Calculations on Ge$_4$As$_7$N (#146) with HSEsol yield a calculated band gap of 0.00 eV. With GLLB-SC, we obtain for Mg3NF3 (Pm-3m) a calculated band gap of 7.26 eV. With MACE-MPA-0 (machine-learned potential), we obtain for Li$_2$ZrHf (#99) (remark: without LO-TO splitting) a top optical phonon of 304 cm⁻¹. With PBEsol, we obtain for Pb$_2$Co$_2$Sr (#139) a volume of 21.8 Å³ per atom. Calculations on RhScLiP (#216) with PBEsol+DMFT yield a calculated band gap of 0.81 eV. With r²SCAN, we obtain for InCu$_4$Ag (#216) a density of states within about 0.2 eV of the Fermi level of 0.360 states/eV per atom, a Drude plasma energy (mean over directions) of 7.097 eV and a resistivity times mean free path, ρλ (mean over directions) of 9.195 10⁻¹⁶ Ω m². Calculations on In2GaAl3P6 (C222) with PBEsol (remark: without LO-TO splitting) yield a top optical phonon of 432 cm⁻¹. Calculations on Sn$_2$CdMgP$_2$As$_2$ (#1) with r²SCAN yield a lowest optical phonon at the zone centre (negative if imaginary) of 61.45 cm⁻¹. With PBEsol, we obtain for AlSc$_2$CaO (#123) a volume of 17.9 Å³ per atom. Calculations on InCa$_2$KBr$_6$ (#146) with DD-r²SCANH yield a calculated band gap of 5.57 eV. Calculations on Lu$_2$S (#129) with LAK yield a density of states within about 0.2 eV of the Fermi level of 0.585 states/eV per atom. With OFR2, we obtain for Ca2AuAg (P4/mmm) a volume of 23.4 Å³ per atom.